Computed values

GGA-PBEsol gives indium aluminum nitride (InAlN2) (R-3m, No. 166) a calculated electronic band gap of 1.91 eV. Experiment gives Al0.5In0.5N (alloy, wurtzite, P63mc) an optical gap of 2.56 eV (film, sputtered on sapphire, degenerate n-type 10^20-10^21 cm-3, Burstein-Moss shifted).